Simulation summary

At the DFT (r2SCAN) level, a gallium substitutional on silicon paired with the hydrogen interstitial in 4H-SiC (Si(k) site, total magnetization 1 μ_B (q = -1) and 0 μ_B (q = -2)) (remark: one charge is never the lowest (negative U); the pair isn't bound at some charges; this method missed its lab check) shows a charge-state transition level (-1/-2) referenced to the VBM of 1.23 eV and a charge-state transition level (-1/-2) under the CBM of 1.37 eV.
According to r2SCAN with HSE06 band edges, an iron substitutional on hafnium in o-HfO$_2$ [Pca2$_1$] (remark: less sure for a partly filled d or f shell; the host's gap may be too narrow; this method missed its lab check) has a charge-state transition level (-1/-2) referenced to the VBM of 3.60 eV and a charge-state transition level (-1/-2) under the CBM of 2.48 eV.